DFT results

Heusler Mn2VAl | HSE06+D3 | magnetic moment per atom: 1.2 μ_B/atom; vs measured: saturation moment per atom 0.455 μB (L2_1)
B2 HfRu [Pm-3m] | BLYP | magnetic moment per atom: 0.0 μ_B/atom
alpha-manganese molybdate | PBEsol (remark: in its own antiferromagnetic order) | magnetic moment per atom: 0.0 μ_B/atom
Ce-Rh compound CeRh3 [Pm-3m] | revTPSS | magnetic moment per atom: 0.0 μ_B/atom